First-principles data

| compound | symmetry | case | method | remark | result |
|---|---|---|---|---|---|
| (100)-oriented Np2Ni2In surface | P4/mbm | 3.5 Å film | PBEsol | not the ground state; doubtful | largest spin moment on one atom 3.531 μB |
| ordered In0.4Al0.6As | Cm | - | PBEsol | - | volume 24.8 Å³/atom |
| Ru3RhAl4 | Fmmm | - | r2SCAN | - | volume 13.2 Å³/atom |
| Ni3Zn | I4/mmm | neutral missing Ni atom (V_{Ni}) (site 3 of 3), 32-atom cell | BEEF-vdW | - | density of states within about 0.4 eV of the Fermi level 1.123 states/eV per atom; spin polarisation near the Fermi level -34.05 %; net spin moment of the cell 7.137 μB; largest spin moment on one atom 0.433 μB |
| LaFeSi2 | Cmcm | (001) surface, 4.0 Å film | PBEsol | - | mean distance to the nearest neighbour 2.399 Å; distance between the film's outermost nuclei 2.140 Å; shortest distance between two atoms 2.282 Å |
| KAuC2 | P4/mmm | Ag incorporated on the Au sublattice (Ag_{Au}), 1 in 8 | r2SCAN | - | substitution energy 0.77 eV |
| (100)-oriented Co2PtNi3Al6 surface | P2/m | 6.1 Å film | r2SCAN | - | largest spin moment on one atom 1.244 μB |
| (11-20)-oriented MgHgBeS3 surface | P3m1 | 3.9 Å film | WC | - | electron affinity 3.32 eV |
| PdAuSn | I4mm | - | PBEsol | - | lowest optical phonon at the zone centre (negative if imaginary) 95.56 cm⁻¹ |
| YNi11Si | C2/m | neutral missing Ni atom (V_{Ni}) (next to 8 Ni and 2 Si), 26-atom cell | PBEsol+DMFT | - | largest lasting moment of a d shell in the paramagnet 0.237 μB; largest instantaneous moment of a d shell 1.030 μB |
| SrAg2AuGa4 | I4/mmm | - | MACE-MPA-0 (machine-learned potential) | - | formation energy -0.28 eV/atom |
| FrK2NbO4 | I-42m | - | r2SCAN | - | volume 22.0 Å³/atom |
| NaFeP | P4/nmm | - | WC | - | density of states within about 0.2 eV of the Fermi level 0.409 states/eV per atom |
| rock-salt TiC | - | Si incorporated on the C sublattice (Si_{C}), 1 in 27 | r2SCAN | - | substitution energy 3.51 eV |
| Sb2OS2 | Cmc2_1 | - | PBEsol | - | median energy of the optical transitions 3.059 eV |
| CaZnSi | P6_3/mmc | - | HSE06 | - | density of states within about 0.4 eV of the Fermi level 0.182 states/eV per atom |